First-principles data

Compound & Space group & Functional & Effective mass of electrons [m₀] \\
\hline
CaAl2Se4 & I-4 & DFT (PBEsol) & 0.24 \\